α-cristobalite SiO2(101) slab terminated by 4.9 single Si–OH groups per nm² of surface, etch step (*O)2(*S)SiF + HF(g) + H2O(g) → (*O)2SiF2 + *SH + H2O(g) (HF breaking the Si-S back bond, with H2O as the proton's relay; S in place of one of the site's O neighbours), supercell cross-section 1.63 nm² by HSE06-D3(BJ)//r²SCAN+rVV10 (remark: not checked against measurements) → coadsorption energy E_coads of both reactant molecules (negative = bound) -1.25 eV, ΔE (separated reactants → separated products) 0.03 eV, rxn energy (sep. reactants → sep. products, best site found) -0.05 eV, ΔE (separated reactants → adsorbed products) -0.39 eV, desorption energy E_des of the volatile product 0.42 eV
Si(111), with one H on each top Si atom, etch step (*Si)3SiH + HF(g) + HF(g) → (*Si)3SiF + HF(g) + H2(g) (HF replacing H, with a second HF as the proton's relay), 1.15 nm² cell by RPBE//r²SCAN+rVV10 (remark: not checked against measurements) → coadsorption energy of the two molecules before reaction (negative = bound) -0.12 eV, ΔE_rxn (separated reactants → separated products) -0.85 eV, ΔE_rxn (separated reactants → adsorbed products, before desorption) -0.94 eV, desorption energy of the two gaseous products together 0.09 eV
β-Si3N4(0001) with surface densities of 6.0 NH2/nm² and 6.0 NH/nm², etch step (*N)2(*NH)SiF + H2O(g) + H2O(g) → (*N)2SiF(OH)···*NH2 + H2O(g) (H2O adding across the Si-N back bond (to *NH), with a second H2O as the proton's relay), 1.50 nm^2 surface supercell by ωB97M-V//r²SCAN+rVV10 (remark: not checked against measurements) → coadsorption energy of the two molecules before reaction (negative = bound) -0.90 eV, ΔE_rxn (separated reactants → separated products) 0.64 eV, ΔE_rxn (separated reactants → adsorbed products, before desorption) 0.27 eV, ΔE_des of the gaseous product 0.37 eV
aminated monoclinic HfO2(001), with 3.8 bridging NH2 and 3.8 bridging OH per nm², etch step *Hf + *NH2 + HF(g) + NH3(g) → *Hf-F + NH3(g) + NH3(g) (HF turning NH2 into NH3, with NH3 as the proton's relay), 1.06 nm² cell by ωB97M-V//r²SCAN+rVV10 (remark: not checked against measurements; the surface is metastable, as it has a lower form) → coadsorption energy of the two molecules before reaction (negative = bound) -1.28 eV, ΔE_rxn (separated reactants → separated products) -0.22 eV, most favorable ΔEr among the sites examined, with reactants and products both at infinite separation -1.06 eV, ΔE_rxn (separated reactants → adsorbed products, before desorption) -1.92 eV
Ge(110) with a monolayer of H (one on each outermost Ge atom), etch step (*Ge)(*GeH)2GeF + HF(g) + H2O(g) → (*Ge)(*GeH)GeF2 + *GeH2 + H2O(g) (HF breaking the Ge-Ge chain bond, with H2O as the proton's relay), supercell cross-section 1.36 nm² by rev-vdW-DF2//r²SCAN+rVV10 (remark: not checked against measurements) → coadsorption energy E_coads of both reactant molecules (negative = bound) -0.91 eV, ΔE (separated reactants → separated products) 0.53 eV, ΔE (separated reactants → adsorbed products) 0.24 eV, desorption energy E_des of the volatile product 0.29 eV